Simulation summary

Formula	Space group	System	Method	Work function [eV]
AgZn4	I4/m	(110) surface, 13.0 Å film	DFT-HSE06	4.08